Formula  Symmetry  Theory  Calculated minimum direct band gap [eV]
ordered Hf0.25Zr0.25Ti0.5O2  P422  LDA  2.986